[r²SCAN+rVV10] HfZrNb4C2N4 (C2/m, No. 12) (remark: doubtful: it includes the strain energy of another functional's geometry): ΔE_mix vs. Immm ZrNb2CN2 and Immm HfNb2CN2 = -0.189 meV per atom